Simulation summary

Calculations on Cs2SnF6 [P-3m1] with r²SCAN yield a self-trapping energy of the hole polaron of 1.72 eV and a depth of the hole polaron level of 4.39 eV.

Calculations on Cs2Sn2O3 [Pmn2_1] with r²SCAN+rVV10 yield a self-trapping energy of the hole polaron of 0.35 eV and a depth of the hole polaron level of 1.02 eV.

Calculations on Rb2Ti2O5 (rubidium dititanate) [C2/m] with r²SCAN yield a self-trapping energy of the hole polaron of 0.72 eV and a depth of the hole polaron level of 1.81 eV.

Calculations on AlOCl (aluminum oxychloride) [Pmmn] with r²SCAN+rVV10 yield a self-trapping energy of the hole polaron of 0.77 eV and a depth of the hole polaron level of 2.45 eV.

With r²SCAN+rVV10, we obtain for Li3OBr (lithium oxybromide) [Cmcm] a self-trapping energy of the hole polaron of 0.88 eV and a depth of the hole polaron level of 2.32 eV.

Calculations on Ba(OH)Br·2H2O [P4/nmm] with r²SCAN+rVV10 yield a self-trapping energy of the hole polaron of 1.01 eV and a depth of the hole polaron level of 3.47 eV.

Calculations on beta-pentalithium aluminate with r²SCAN yield a self-trapping energy of the hole polaron of 0.93 eV and a depth of the hole polaron level of 2.34 eV.

Calculations on CaSn(BO3)2 [R-3] with r²SCAN yield a self-trapping energy of the hole polaron of 0.74 eV and a depth of the hole polaron level of 1.99 eV.

Calculations on Li2CaO2 [P-3m1] with r²SCAN yield a self-trapping energy of the hole polaron of 0.41 eV and a depth of the hole polaron level of 1.64 eV.

Calculations on B4O5S [P1] with r²SCAN+rVV10 yield a self-trapping energy of the hole polaron of 0.50 eV and a depth of the hole polaron level of 1.32 eV.

With r²SCAN, we obtain for RbAlO2 (rubidium aluminate) [I-42d] a self-trapping energy of the hole polaron of 0.55 eV and a depth of the hole polaron level of 1.50 eV.

Calculations on ilmenite-type NaMgCl3 with r²SCAN yield a self-trapping energy of the hole polaron of 1.10 eV and a depth of the hole polaron level of 3.17 eV.

Calculations on antiperovskite lithium oxychloride with r²SCAN yield a self-trapping energy of the hole polaron of 0.79 eV and a depth of the hole polaron level of 2.16 eV.

Calculations on cubic strontium chloride with r²SCAN yield a self-trapping energy of the hole polaron of 0.92 eV, a depth of the hole polaron level of 2.96 eV and a self-trapped hole (STH) migration energy of 0.13 eV.

Calculations on KYO2 [R-3m] with r²SCAN yield a self-trapping energy of the hole polaron of 0.51 eV and a depth of the hole polaron level of 1.48 eV.

With r²SCAN, we obtain for Ca3H2CO4 [C2] a self-trapping energy of the hole polaron of 0.57 eV and a depth of the hole polaron level of 1.66 eV.

Calculations on Na5Sc3O6F2 [R-3m] with r²SCAN yield a self-trapping energy of the hole polaron of 0.51 eV and a depth of the hole polaron level of 1.57 eV.

With r²SCAN+rVV10, we obtain for Cs3InI4 [R3m] a self-trapping energy of the hole polaron of 0.78 eV and a depth of the hole polaron level of 1.92 eV.

Calculations on alpha-PbO2-type titanium dioxide with r²SCAN yield a self-trapping energy of the hole polaron of 0.31 eV and a depth of the hole polaron level of 1.19 eV.

Calculations on TlAlO2 [Pna2_1] with r²SCAN yield a self-trapping energy of the hole polaron of 0.39 eV and a depth of the hole polaron level of 1.39 eV.

With r²SCAN, we obtain for Li2SeO4 (lithium selenate) [I-42d] a self-trapping energy of the hole polaron of 0.94 eV and a depth of the hole polaron level of 2.41 eV.

Calculations on NaYF4 (sodium yttrium fluoride) [P4/nbm] with r²SCAN yield a self-trapping energy of the hole polaron of 1.96 eV and a depth of the hole polaron level of 5.25 eV.

With r²SCAN, we obtain for Li2WO4 (lithium tungstate) [I-42d] a self-trapping energy of the hole polaron of 0.57 eV and a depth of the hole polaron level of 2.19 eV.

With r²SCAN, we obtain for Y2O2(SO4) [C2/c] a self-trapping energy of the hole polaron of 0.82 eV and a depth of the hole polaron level of 2.28 eV.